Al in place of one Si atom in the top plane of the Si-terminated C49-TiSi2(021) surface, axes a < c < b | rev-vdW-DF2 (remark: the real surface would probably be partly covered by its own adatoms; metastable, as the impurity lies lower away from the site) | Δz of Al from the topmost clean-surface atoms (positive outward): 0.26 angstrom | shift of Al from its lattice site: 0.26 angstrom | nearest-neighbor Al–Si distance: 2.50 angstrom | nearest-neighbor Al–Ti distance: 2.79 angstrom | net Bader charge of Al: 0.23 e | maximum host-atom displacement: 0.10 angstrom
Al in place of one Ni atom 4.3 Å below the Al-terminated NiAl(100) surface | rev-vdW-DF2 | Δz of Al from the topmost clean-surface atoms (positive outward): -4.18 angstrom | shift of Al from its lattice site: 0.13 angstrom | nearest-neighbor Al–Ni distance: 2.56 angstrom | interatomic distance between Al and the closest other Al: 2.63 angstrom | net Bader charge of Al: 0.32 e | maximum host-atom displacement: 0.28 angstrom
Al in place of one Mo atom 0.7 Å below the Mo(111) surface | rev-vdW-DF2 | Δz of Al from the topmost clean-surface atoms (positive outward): -0.65 angstrom | shift of Al from its lattice site: 0.08 angstrom | nearest-neighbor Al–Mo distance: 2.72 angstrom | net Bader charge of Al: 0.72 e | maximum host-atom displacement: 0.08 angstrom
Al_Pt in PtSi(011) (Si-terminated, site depth 4.0 Å), axes b < a < c | rev-vdW-DF2 | Δz of Al from the topmost clean-surface atoms (positive outward): -3.77 angstrom | shift of Al from its lattice site: 0.25 angstrom | nearest-neighbor Al–Si distance: 2.53 angstrom | nearest-neighbor Al–Pt distance: 2.64 angstrom | net Bader charge of Al: 1.95 e | maximum host-atom displacement: 0.19 angstrom
Al in place of one Co atom 0.2 Å below the Al/Co-terminated CoAl(110) surface | rev-vdW-DF2 | Δz of Al from the topmost clean-surface atoms (positive outward): 0.31 angstrom | shift of Al from its lattice site: 0.52 angstrom | interatomic distance between Al and the closest other Al: 2.61 angstrom | nearest-neighbor Al–Co distance: 2.68 angstrom | net Bader charge of Al: 0.27 e | maximum host-atom displacement: 0.21 angstrom
ferromagnetic Ni(111) slab with one Al-for-Ni substitution 2.0 Å below the surface | rev-vdW-DF2 | Δz of Al from the topmost clean-surface atoms (positive outward): -1.97 angstrom | shift of Al from its lattice site: 0.02 angstrom | nearest-neighbor Al–Ni distance: 2.47 angstrom | net Bader charge of Al: 1.97 e | change in the slab's magnetic moment: -2.6 μB | maximum host-atom displacement: 0.04 angstrom
one aluminum atom incorporated on the silicon sublattice of Ti5Si3 at 5.1 Å below the Si/Ti-terminated (0001) face | rev-vdW-DF2 | Δz of Al from the topmost clean-surface atoms (positive outward): -5.10 angstrom | shift of Al from its lattice site: 0.04 angstrom | nearest-neighbor Al–Ti distance: 2.61 angstrom | nearest-neighbor Al–Si distance: 2.90 angstrom | net Bader charge of Al: -0.92 e | maximum host-atom displacement: 0.08 angstrom
one aluminum atom incorporated on the nickel sublattice of NiSi at 0.1 Å below the Ni/Si-terminated (010) face, axes b < a < c | rev-vdW-DF2 | Δz of Al from the topmost clean-surface atoms (positive outward): 0.45 angstrom | shift of Al from its lattice site: 0.67 angstrom | nearest-neighbor Al–Ni distance: 2.38 angstrom | nearest-neighbor Al–Si distance: 2.58 angstrom | net Bader charge of Al: 1.31 e | maximum host-atom displacement: 0.94 angstrom
Al_Pt defect 2.3 Å below the Pt(111) surface | rev-vdW-DF2 | Δz of Al from the topmost clean-surface atoms (positive outward): -2.21 angstrom | shift of Al from its lattice site: 0.10 angstrom | nearest-neighbor Al–Pt distance: 2.68 angstrom | net Bader charge of Al: 2.12 e | maximum host-atom displacement: 0.09 angstrom
one substitutional aluminum atom on the molybdenum sublattice 1.2 Å below the hexagonal MoSi2(10-11) surface terminated by silicon, Al relaxes off the site | rev-vdW-DF2 | Δz of Al from the topmost clean-surface atoms (positive outward): -0.41 angstrom | shift of Al from its lattice site: 0.98 angstrom | nearest-neighbor Al–Si distance: 2.59 angstrom | nearest-neighbor Al–Mo distance: 2.87 angstrom | net Bader charge of Al: 1.25 e | maximum host-atom displacement: 0.35 angstrom